{"formula": "perovskite CaTiO3 with 7 Hf for Ti in 8 formula units", "case": "one quasi-random cell, stress-free", "xc": "HSE06 on r2SCAN+rVV10 geometries", "remark": "not checked against measurements", "energy relative to 0.125 perovskite CaTiO3 + 0.875 perovskite CaHfO3 [meV per formula unit]": 37.3}